Computed values

1. GeC (germanium carbide) (P6$_3$/mmc): DFT (LDA) formation energy 0.98 eV/atom
2. Ru$_4$HfZrSi$_4$ (ruthenium hafnium zirconium silicide) (P4/mmm): BLYP formation energy -0.59 eV/atom
3. InGa5As6 (Cm): DFT-PBEsol formation energy -0.29 eV/atom
4. Ti$_3$TaSi$_2$Ge$_2$ (Pmmm): DFT-PBEsol formation energy -0.46 eV/atom
5. Ca$_2$InVO$_6$ (calcium indium vanadium oxide) (P4/mmm): rSCAN (remark: doubtful: it includes the strain energy of another functional's geometry) formation energy -2.51 eV/atom
6. Nb3VO8 (C222): BLYP (remark: doubtful: it includes the strain energy of another functional's geometry) formation energy -2.56 eV/atom
7. PbSiGe2 (P3m1): DFT (LDA) formation energy 0.22 eV/atom
8. LaFe3O6 (P3m1): DFT-r2SCAN (remark: not the ground state; doubtful: it includes the strain energy of another functional's geometry) formation energy -1.80 eV/atom
9. intermetallic CeTi (R$\bar{3}$m): PET-OMat-S (machine-learned potential) formation energy 0.26 eV/atom
10. W$_2$AlN$_3$ (tungsten aluminum nitride) (P3m1): PET-OMAD-S (machine-learned potential) formation energy -0.59 eV/atom
11. MoReTe$_4$ (molybdenum rhenium telluride), 2D form: DFT-r2SCAN (remark: doubtful: it includes the strain energy of another functional's geometry) formation energy -0.07 eV/atom
12. InScN$_2$ (indium scandium nitride) (P3m1): SCAN (remark: doubtful: it includes the strain energy of another functional's geometry) formation energy -1.01 eV/atom
13. Ca$_2$SbCl (P3m1): DFT-PBEsol formation energy -1.48 eV/atom
14. HfZrN$_2$ (hafnium zirconium nitride) (C2/m): r2SCAN+rVV10 (remark: doubtful: it includes the strain energy of another functional's geometry) formation energy -2.04 eV/atom
15. intermetallic AgNi$_2$Al$_3$ (P2/m): DFT (LDA) (remark: doubtful: it includes the strain energy of another functional's geometry) formation energy -0.39 eV/atom
16. Zn$_2$As$_2$O$_7$ (zinc pyroarsenate) (C2/m): vdW-DF2 formation energy -1.36 eV/atom
17. KBiZr2O6 (P4/mmm): DFT-PBEsol formation energy -2.60 eV/atom
18. LiInO2 (P63/mmc): DFT-PBE formation energy -1.62 eV/atom
19. GaInAsSb (R3m): MACE-MPA-0 (machine-learned potential) formation energy -0.14 eV/atom
20. TiAl (titanium monoaluminide) (P$\bar{6}$m2): AM05 formation energy -0.26 eV/atom [experimental value: TiAl (P4/mmm): formation enthalpy = -75 kJ/mol]
21. In$_2$Al$_2$NAs$_2$Sb (Pmm2): PBE+D4 formation energy -0.14 eV/atom
22. Li6NBr3 (Fm-3m): revTPSS (remark: doubtful: it includes the strain energy of another functional's geometry) formation energy -1.12 eV/atom
23. NiAs-type MoN (P63/mmc): DFT (LDA) (remark: doubtful: it includes the strain energy of another functional's geometry) formation energy -0.84 eV/atom [experimental value: MoN (phase not stated): formation enthalpy = -17 kcal/mol]
24. Ni$_4$SiGe$_3$ (Pm): DFT-PBE (remark: doubtful: it includes the strain energy of another functional's geometry) formation energy -0.32 eV/atom